Computed values

Compound & Space group & Theory & Result \\
\hline
C$_6$H$_6$CuN$_2$O$_4$ & C2/c & r2SCAN+rVV10 & average Bader charge of Cu 1.24 e; average Bader charge of C 0.93 e; average Bader charge of O -1.25 e; average Bader charge of N -1.29 e; average Bader charge of H 0.13 e \\
LaPO$_4$ & Pnma & DFT-r2SCAN & average Bader charge of La 2.32 e; average Bader charge of P 3.88 e; average Bader charge of O -1.55 e \\
RbAgNpTe3 & Cmcm & r2SCAN+rVV10 & average Bader charge of Rb 0.80 e; average Bader charge of Ag 0.01 e; average Bader charge of Np 1.71 e; average Bader charge of Te -0.84 e \\
Sr2PrCu2GaO7 & #46 & r2SCAN+U & average Bader charge of Sr 1.61 e; average Bader charge of Pr 2.20 e; average Bader charge of Cu 1.10 e; average Bader charge of Ga 1.85 e; average Bader charge of O -1.35 e \\
CuNbTe$_2$ & P2$_1$/m & DFT-r2SCAN & average Bader charge of Cu 0.14 e; average Bader charge of Nb 1.05 e; average Bader charge of Te -0.59 e \\
BaAlCl$_5$ & C2/c & r2SCAN+rVV10 & average Bader charge of Ba 1.65 e; average Bader charge of Al 2.46 e; average Bader charge of Cl -0.82 e \\
Cs$_2$Sn$_2$Se$_2$S & C2/m & r2SCAN+rVV10 & average Bader charge of Cs 0.78 e; average Bader charge of Sn 0.80 e; average Bader charge of Se -1.01 e; average Bader charge of S -1.13 e \\
Sr3RuO6 & R-3 & DFT-r2SCAN & average Bader charge of Sr 1.61 e; average Bader charge of Ru 2.26 e; average Bader charge of O -1.18 e \\
La$_6$Ru$_2$RhAu & R3 & DFT-r2SCAN & average Bader charge of La 1.12 e; average Bader charge of Ru -1.76 e; average Bader charge of Rh -1.73 e; average Bader charge of Au -1.50 e \\
Sr5Pb3ZnO12 & P-62m & DFT-r2SCAN & average Bader charge of Sr 1.60 e; average Bader charge of Pb 2.06 e; average Bader charge of Zn 1.13 e; average Bader charge of O -1.28 e \\
Sr11Au4In9 & Cmmm & DFT-r2SCAN & average Bader charge of Sr 1.30 e; average Bader charge of Au -1.33 e; average Bader charge of In -1.00 e \\
CoInF5 & C2/c & r2SCAN+U & average Bader charge of Co 1.58 e; average Bader charge of In 2.23 e; average Bader charge of F -0.76 e \\
Ba3ScAl2O8 & C2/m & DFT-r2SCAN & average Bader charge of Ba 1.58 e; average Bader charge of Sc 2.12 e; average Bader charge of Al 2.54 e; average Bader charge of O -1.49 e \\
BaMg$_6$ & Pnma & DFT-r2SCAN & average Bader charge of Ba 1.00 e; average Bader charge of Mg -0.12 e \\
CoPd$_5$Cu$_2$ & I4/mmm & DFT-r2SCAN & average Bader charge of Co 0.54 e; average Bader charge of Pd -0.21 e; average Bader charge of Cu 0.26 e \\
TiNb4Al & P21/m & DFT-r2SCAN & average Bader charge of Ti 1.02 e; average Bader charge of Nb -0.20 e; average Bader charge of Al -0.22 e \\
SrCuAu$_4$Zn$_2$ & R$\bar{3}$m & DFT-r2SCAN & average Bader charge of Sr 1.45 e; average Bader charge of Cu 0.33 e; average Bader charge of Au -0.71 e; average Bader charge of Zn 0.54 e \\
Pd$_6$CuAl$_2$ & P4$_2$/mnm & DFT-r2SCAN & average Bader charge of Pd -0.65 e; average Bader charge of Cu 0.22 e; average Bader charge of Al 1.85 e \\
SrScRh$_2$ & P4/mmm & DFT-r2SCAN & average Bader charge of Sr 1.19 e; average Bader charge of Sc 1.57 e; average Bader charge of Rh -1.38 e \\
Ni3AgO & Pm-3m & DFT-r2SCAN & average Bader charge of Ni 0.45 e; average Bader charge of Ag -0.21 e; average Bader charge of O -1.13 e \\
Co3Ni8 & C2/m & DFT-r2SCAN & average Bader charge of Co 0.17 e; average Bader charge of Ni -0.06 e \\
KCr$_3$Se$_3$ & P6$_3$/m & DFT-r2SCAN & average Bader charge of K 0.83 e; average Bader charge of Cr 0.81 e; average Bader charge of Se -1.09 e \\
ordered Ti$_2$In$_{2.5}$Al$_{0.5}$ & P4/m & DFT-r2SCAN & average Bader charge of Ti 0.90 e; average Bader charge of In -0.70 e; average Bader charge of Al -0.06 e \\
Sr$_6$Zn$_5$In & Cmmm & DFT-r2SCAN & average Bader charge of Sr 1.24 e; average Bader charge of Zn -1.20 e; average Bader charge of In -1.48 e \\